First-principles data

formula	space group	theory	remark	energy of mixing from Au6Si and Au6In in the R-3 structure [meV/atom]
Au12InSi	R-3	DFT-LDA	doubtful: it includes the strain energy of another functional's geometry	-17.80